Compound & Symmetry & Method & D(E) averaged from about 0.4 eV below to about 0.4 eV above E$_F$ [states/eV per atom] \\
\hline
Ca2 Pd1 Rh1 Sn4 & No. 38 & DFT (PBEsol) & 0.381 \\